At the r2SCAN+rVV10 level, HgAsP (space group C2) shows an elastic stiffness constant C44 of 4.1 GPa, an elastic stiffness constant C55 of 15.1 GPa, an elastic stiffness constant C66 of 8.4 GPa, an elastic stiffness constant C15 of -1.0 GPa, an elastic stiffness constant C25 of -1.3 GPa and an elastic stiffness constant C35 of 0.1 GPa.

According to r2SCAN+rVV10, ordered Ba₂GeTe₂.₅Se₁.₅ (space group P1) has an elastic stiffness constant C44 of 19.5 GPa, an elastic stiffness constant C55 of 17.3 GPa, an elastic stiffness constant C66 of 9.7 GPa, an elastic stiffness constant C14 of 0.8 GPa, an elastic stiffness constant C15 of -1.1 GPa and an elastic stiffness constant C16 of -1.5 GPa.

At the r2SCAN+rVV10 level, C₈H₇CuIN₃ (space group P-1) shows an elastic stiffness constant C45 of -0.1 GPa, an elastic stiffness constant C46 of 2.1 GPa and an elastic stiffness constant C56 of 0.0 GPa.

According to DFT (r2SCAN), LaAg(CO₃)₂ (space group C2/c) (remark: elastically unstable) has an elastic stiffness constant C44 of -1.5 GPa, an elastic stiffness constant C55 of 30.6 GPa, an elastic stiffness constant C66 of 48.5 GPa, an elastic stiffness constant C15 of 8.1 GPa, an elastic stiffness constant C25 of 2.2 GPa and an elastic stiffness constant C35 of 33.0 GPa.

According to r2SCAN+rVV10, C₁₀H₁₈MgN₁₂O₆ (space group P-1) has an elastic stiffness constant C11 of 64.1 GPa, an elastic stiffness constant C12 of 17.3 GPa, an elastic stiffness constant C13 of 40.2 GPa, an elastic stiffness constant C22 of 17.5 GPa, an elastic stiffness constant C23 of 21.7 GPa and an elastic stiffness constant C33 of 50.8 GPa.

According to r2SCAN+U, Na₆MnO₄ (space group P6₃mc) has an elastic stiffness constant C11 of 92.6 GPa, an elastic stiffness constant C12 of 51.7 GPa, an elastic stiffness constant C13 of 31.4 GPa, an elastic stiffness constant C33 of 108 GPa and an elastic stiffness constant C44 of 26.9 GPa.

At the DFT (r2SCAN) level, Ti₄C₃Bi (space group R-3m) (remark: elastically unstable) shows an elastic stiffness constant C11 of 355 GPa, an elastic stiffness constant C12 of 106 GPa, an elastic stiffness constant C13 of 73.1 GPa, an elastic stiffness constant C33 of 241 GPa, an elastic stiffness constant C44 of -18.1 GPa and an elastic stiffness constant C14 of 20.0 GPa.

At the DFT (r2SCAN) level, Ca3ZnGe3 (space group C2/m) shows an elastic stiffness constant C11 of 97.4 GPa, an elastic stiffness constant C12 of 34.6 GPa, an elastic stiffness constant C13 of 26.1 GPa, an elastic stiffness constant C22 of 106 GPa, an elastic stiffness constant C23 of 23.0 GPa and an elastic stiffness constant C33 of 119 GPa.

At the DFT (r2SCAN) level, Zr₆PtP₂ (space group P-62m) shows an elastic stiffness constant C11 of 232 GPa, an elastic stiffness constant C12 of 98.4 GPa, an elastic stiffness constant C13 of 95.3 GPa, an elastic stiffness constant C33 of 213 GPa and an elastic stiffness constant C44 of 84.2 GPa.

According to DFT (r2SCAN), V₂RhIr (space group Cmmm) has an elastic stiffness constant C44 of 178 GPa, an elastic stiffness constant C55 of 141 GPa and an elastic stiffness constant C66 of 143 GPa.

At the r2SCAN+rVV10 level, C₁₂H₁₀Co₂O₁₁S₂ (space group C2/c) shows an elastic stiffness constant C11 of 204 GPa, an elastic stiffness constant C12 of 43.0 GPa, an elastic stiffness constant C13 of 36.6 GPa, an elastic stiffness constant C22 of 37.8 GPa, an elastic stiffness constant C23 of 20.9 GPa and an elastic stiffness constant C33 of 44.4 GPa.

According to r2SCAN+rVV10, C8H7O9Tb (space group P-1) has an elastic stiffness constant C45 of 2.3 GPa, an elastic stiffness constant C46 of -3.2 GPa and an elastic stiffness constant C56 of 4.7 GPa.